scalar-relativistic MP2 run on isolated system of one neutral strontium atom and one neutral barium atom, lowest electronic state found, relative to the separated-atom limit (remark: not checked against measurements) finished: pair interaction energy at an interatomic distance of 0.8 Å = 630.3 eV, pair interaction energy at an interatomic distance of 0.9 Å = 410.2 eV, pair interaction energy at an interatomic distance of 1 Å = 279.8 eV, pair interaction energy at an interatomic distance of 1.1 Å = 195.5 eV, pair interaction energy at an interatomic distance of 1.2 Å = 137.5 eV, pair interaction energy at an interatomic distance of 1.3 Å = 98.71 eV
a collision-limit estimate on CCSD(T)//PBE0-D3(BJ) run on gas-phase reaction [Ca(OEt)2]2 → 2 Ca(OEt)2 (remark: not checked against measurements) finished: maximum possible log10 k∞ at 200 °C, k∞ in s⁻¹ = -6.8, maximum possible log10 k∞ at 300 °C, k∞ in s⁻¹ = -1.9, maximum possible log10 k∞ at 400 °C, k∞ in s⁻¹ = 1.6
DFT (r2SCAN) run on GaP (gallium monophosphide), As incorporated on the Ga sublattice (As(Ga)) finished: number of unpaired electrons (q = +2) = 0.0, number of unpaired electrons (q = +1) = 1, number of unpaired electrons (q = 0) = 0.0, number of unpaired electrons (q = -1) = 1, local magnetic moment on the As atom in charge state +1, within its PAW sphere = 0.10 Bohr magnetons, local magnetic moment on the As atom in charge state -1, within its PAW sphere = 0.25 Bohr magnetons
r2SCAN-D4//ωB97X-D3(BJ) run on gas-phase dissociation YH(OMe)2 → YH(OMe) + OCH3 (remark: not checked against measurements) finished: BDE at 0 K = 4.68 eV
transition-state theory on r2SCAN+rVV10 run on Si(100)-(2×1):H with one H per dimer atom, MoO2Br2 adsorbed, supercell area 1.18 nm², p_gas = 10 Pa (remark: not checked against measurements) finished: log10(equilibrium coverage) of the molecularly adsorbed species at 250 °C, as a fraction of sites and with reactions neglected = -9.4
r2SCAN+rVV10 run on polar o-phase (Pca21) Hf0.5Zr0.5O2 (111) layer between two grounded Rh (111) contacts, 6 cation planes thick, ordered alloy, fcc Rh strained to fit the film, abrupt single-domain model, polarization counted from cubic fluorite, polarized from bottom to top, with one O vacancy just above cation plane 1 from the bottom (by its place in the cubic fluorite), on a site that is fourfold in the bulk, one per 45 Å², neutral cell (remark: not checked against measurements) finished: vacancy creation energy referred to O2 at 0 K, with no correction = 4.31 eV, net electrons gained by the bottom electrode's host atoms from the defect (QTAIM) = 0.84, defect-induced Bader electron gain of the top electrode's own atoms = 0.04
DFT (PBEsol) run on Cu (copper) in Fm-3m, [1-12] step on the (110) surface, vicinal (13 11 -1), 12.4 Å terraces, step height 1 ML, no reconstruction, avg. over Cu sites with CN = 11 for r_cut = 3.03 Å finished: atomic shift from the bulk-truncated position perpendicular to the vicinal plane (positive toward the vacuum) = 0.04 Å, average relative bond-length change Δd/d_bulk = -0.4 %, εd − EF (occupied states only) = -2.81 eV
ωB97M-V//ωB97X-D3(BJ) run on gas-phase dissociation WOF4(OMe2)⁻ → WF4(OMe2) + O⁻ (remark: not checked against measurements) finished: dissociation energy D_0 = 7.63 eV
DFT (r2SCAN) run on Pd at the coincidence interface of Cu(111) with Si-terminated 3C-SiC(111), one solute atom per 0.72 nm², matched at 13:9 surface cells, rotated by 13.9°, SiC strained by -1.4% and -1.4% (remark: not checked against measurements; an idealized interface, with no sites tried inside the SiC; the conductor would break within itself first; includes a transfer of charge that parted faces wouldn't have) finished: ΔE_seg (free surface) for a solute moving from a bulk Cu substitutional site onto the SiC fracture surface, negative if bound = -0.46 eV
r2SCAN ΔSCF on r2SCAN+rVV10 geometries run on adsorbate-free Ru(0001), Hf atom (in C6H18HfN3; bonded to 3 N, and to 3 Ru of the surface) of the adsorbed product of the step Hf(NMe2)4 → Hf(NMe2)3* + NMe2*, adsorbate coverage of 0.99 per nm² (remark: not checked against measurements; the product may have lower forms; less sure for a transition metal in a compound) finished: core-level Hf 4f7/2 binding-energy shift (relative to Hf bonded to 4 N in gaseous Hf(NMe2)4, after adding the adsorbate-free surface's work function) = -0.26 eV, initial-state part of the Hf 4f7/2 shift (relative to Hf bonded to 4 N in gaseous Hf(NMe2)4, after adding the adsorbate-free surface's work function) = 2.21 eV, final-state (screening) part of the Hf 4f7/2 shift (relative to Hf bonded to 4 N in gaseous Hf(NMe2)4, after adding the adsorbate-free surface's work function) = -2.47 eV
PBE0-D3(BJ)/SMD//B3LYP-D4 run on Hf–O bond-breaking reaction of Hf(OH)3-OHf(OH)3 (HfO2 cluster model) in water with NH2OH as the O-nucleophile, 3 additional explicit waters, etchant concentration 1 mol/L, via initial coordination of the entering group to the metal (remark: this method missed its lab check; the change with temperature is unreliable; the metal has fewer neighbors than in many solids, so may react far more easily than its film; the metal may hold too few waters; ωB97M-V's barriers on metals are below measured ones; forms with a further bridge, which can be much lower, were left out) finished: log10(k_Eyring/s⁻¹) per bond at 80 °C with 1 mol/L etchant = 4.0
r2SCAN + spin-orbit coupling run on Ir2YSi2 in I4/mmm (remark: not checked against measurements) finished: areal ballistic conductance for transport normal to the (001) plane = 0.535 ×10¹⁵ S/m², areal ballistic conductance for transport normal to the (100) plane = 0.382 ×10¹⁵ S/m², areal ballistic conductance for transport normal to the (110) plane = 0.363 ×10¹⁵ S/m², areal ballistic conductance for transport normal to the (101) plane = 0.411 ×10¹⁵ S/m², areal ballistic conductance for transport normal to the (111) plane = 0.390 ×10¹⁵ S/m², average Sharvin conductance per unit area over all plane orientations = 0.437 ×10¹⁵ S/m²
a collision-limit estimate on r2SCAN-D4//PBE0-D3(BJ) run on the gas-phase reaction [SnMe2]2 → 2 SnMe2 (remark: not checked against measurements) finished: maximum possible log10 k∞ at 200 °C, k∞ in s⁻¹ = 4.1, maximum possible log10 k∞ at 300 °C, k∞ in s⁻¹ = 6.5, maximum possible log10 k∞ at 400 °C, k∞ in s⁻¹ = 8.2
r2SCAN+rVV10 run on hydroxylated (101) face of α-cristobalite SiO2 with 4.9 OH nm⁻² present as single silanols, gain peak (mostly the bend of OH bonded to Hf and Si) in the infrared difference spectrum (after less before, reacting groups only, field normal to the surface, 20 cm-1 line width) of the step O-HfCl3* + H2S → O-HfCl2(SH)* + HCl (earlier: HfCl4 binds at O-H and loses Cl as HCl), 1.6 nm² surface cell (remark: such values missed their lab check in r2SCAN+rVV10; the product may have lower forms) finished: harmonic normal-mode frequency = 1101 1/cm
rev-vdW-DF2//r2SCAN+rVV10 run on HfBr4 adsorbate on a hydroxylated TiO2(001) anatase surface with a terminal OH coverage of 4.7 per nm², molecular adsorbate, areal density 0.78 nm⁻² (remark: not checked against measurements; distant slab atoms move, so it may depend on the cell's size; the real surface's reconstruction is left out) finished: ΔE_ads (negative means binding) = -1.08 eV
DFT (r2SCAN) run on grain boundary diffusion of Re along the Σ5 (210)[001] symmetric tilt grain boundary in fcc Ir (remark: this method missed its lab check) finished: migration barrier of the Re_Ir–V_Ir complex in the [001] direction = 2.03 eV, migration barrier of the Re_Ir–V_Ir complex in the [1-20] direction = 2.07 eV, Re interstitial/interstitialcy migration energy, [001] direction = 1.60 eV, Re interstitial/interstitialcy migration energy, [1-20] direction = 1.82 eV
a collision-limit estimate on r2SCAN-D4//PBE0-D3(BJ) with Lindemann falloff run on gas-phase reaction Al(CH3CH(CH3)O)Cl2 → Al(CH3CH(CH3)O)Cl + Cl (remark: not checked against measurements) finished: log10 of the upper-bound rate coefficient in s⁻¹ (300 °C, 100 Pa N2 buffer gas) = -26.8
ωB97X-D3(BJ) run on pre-reaction complex of the gas-phase ligand exchange MoCl5 + SiH(CH3)3 → MoHCl4 + SiCl(CH3)3, 2S+1 = 2 finished: interatomic distance R(Mo-Cl) for the bond cleaved during the reaction = 2.29 Å, MBO(Mo–Cl) for the bond broken during the reaction = 1.08, interatomic distance R(Si-H) for the bond cleaved during the reaction = 1.52 Å, MBO(Si–H) for the bond broken during the reaction = 0.57, distance between the Mo and H atoms that become bonded in the reaction = 1.90 Å, Mayer bond order for the molybdenum–hydrogen bond established in the course of the reaction = 0.27
hybrid DFT (HSE06) run on Si2N2O in Cmc21, vacancy of O next to a vacancy of Si, charge -3, spin 1/2, about C1 symmetry, nucleus: O with 2 Si at 1.63 Å, 3.75 Å from the atom with the most spin finished: ¹⁷O hyperfine coupling (Axx + Ayy + Azz)/3 = -4.45 MHz, axial component of the ¹⁷O hyperfine tensor, (A∥ − A_iso)/2 = -0.34 MHz, quadrupolar coupling constant χ of oxygen-17 = -5.49 MHz, EFG asymmetry parameter η = 0.07, atomic spin population (Voronoi partitioning) = 0.003 electrons, site-projected net spin of p character (PAW sphere) = 0.001 electrons
HSE06 on r2SCAN geometries run on amorphous In2O3, In atom (bonded to 5 O; 3.35 Å from the defect) at an O vacancy holding one H (charge +1; as H on metal; the missing O was bonded to 3 In; nearest metals In at 1.9 Å, In at 2.3 Å, In at 2.4 Å, In at 3.4 Å and In at 4.0 Å) (remark: such values missed their lab check, which had only other elements; a learned potential made the glass; the sign means little, as η is near 1) finished: C_Q (e²qQ/h) of ¹¹⁵In = -191 MHz
detailed balance with unit sticking on rev-vdW-DF2 run on CH3OH adsorbed on Al/Ni-terminated NiAl(110) (remark: this method missed its lab check on binding energies) finished: log10(k_des/s⁻¹) at 200 °C = 8.9, log10(k_des/s⁻¹) at 300 °C = 10.0, log10(k_des/s⁻¹) at 400 °C = 10.8
rev-vdW-DF2 run on SiH overlayer on δ-Ni2Si(100) with Ni termination (Miller indices for b < a < c), supercell area of 1.05 nm² finished: work function at an adsorbate density of 11.5 nm⁻² = 4.38 eV, layer-averaged Bader charge of the adsorbates at a surface density of 11.5 nm⁻² = 0.26 e
rev-vdW-DF2//r2SCAN+rVV10 run on CO2 adsorbate on hydroxylated monoclinic HfO2(-111) with surface densities of 2.3 nm⁻² terminal OH, 2.3 nm⁻² bridging OH and 2.3 nm⁻² H2O, molecular adsorbate, areal density 0.76 nm⁻² (remark: not checked against measurements) finished: ΔE_ads (negative means binding) = -0.55 eV
hybrid DFT (HSE06) run on 3R-moly disulfide, Sn incorporated on the Mo sublattice (Sn(Mo)) finished: zero-phonon transition energy for hole capture by the q = -2 defect = 0.77 eV, lattice relaxation energy for hole capture by the -2 charge state = 0.06 eV, luminescence peak if a centre of charge -2 captures a hole radiatively = 0.71 eV, emission FWHM at 300 K for hole capture in charge state -2 = 0.13 eV